First-principles data

bare amorphous HfO2, reaction Mo(CO)6 → Mo(CO)5* + CO, 1.19 nm² cell, gas at 10 Pa by transition-state theory on HSE06-D3(BJ)//r2SCAN+rVV10 (remark: r2SCAN+rVV10 missed its lab check on sticking probabilities; one patch of a glass that a learned potential made) -> Arrhenius activation energy of the reaction from the adsorbed state (250 °C) 0.96 eV, log10 of the rate constant of the reaction from the adsorbed state in s⁻¹ (250 °C) 3.5, log10 of the reverse rate constant in s⁻¹ (250 °C) 6.0, log10 of the reaction probability per collision (250 °C) -3.5
Ru (10-10), bare, reaction MoO2Cl2 → MoO2Cl* + Cl* at a full inhibitor layer of aniline (bound by aniline → C6H6N* + ½ H2; 3.3 per nm²), lateral cell area: 0.92 nm² by optB88-vdW//r2SCAN+rVV10 (remark: not checked against measurements; its electronic state is in doubt; r2SCAN+rVV10's magnetism here may be an artefact; the inhibitors move aside, over an unknown barrier) -> reaction energy (from the separated reactants to the adsorbed products) -0.53 eV